* bare Ir(111), surface Ir atom (bonded to 9 Ir, and to Ir of the adsorbate; level with the adsorbate-free surface's top heavy atom; one of 2 alike) beside intact adsorbed (1,5-cyclooctadiene)(ethylcyclopentadienyl)iridium, coverage 0.63 per nm²: r2SCAN+rVV10 (remark: partly dissociated, with a bond stretched by over 18%) shortest bond length Ir-Ir 2.68 Å, longest bond length Ir-Ir 2.75 Å, bond length Ir-Ir (to the adsorbate) 2.63 Å